Simulation summary

| formula | case | theory | remark | result |
|---|---|---|---|---|
| slab model of the orthorhombic Pca21 HfO2 (100) surface (free-standing, 6 cation layers) | Ps ∥ c, clean 1×2 surface supercell, 2 Sm_Hf and 1 V_O per 51 Å² cell, placed in the central layers | r2SCAN on r2SCAN+rVV10 geometries | not checked against measurements; the doped film is only metastable; includes a rearrangement of a face | solution energy of Sm taking up bixbyite Sm2O3 and giving off monoclinic HfO2 0.806 eV per Sm; unsigned change in vacuum-level step relative to the undoped film 0.71 eV |
| Cl-adsorbed Si(111) (θ = 3.9 Cl/nm², clean starting surface: 2×2 with adatoms and rest atoms) | reaction HCl(g) → Cl(surface) + 1/2 H2(g), A = 1.53 nm² per surface cell | r2SCAN+rVV10 | this method missed its lab check on metals | ΔEr averaged over coverage from 0 to this value -1.83 eV |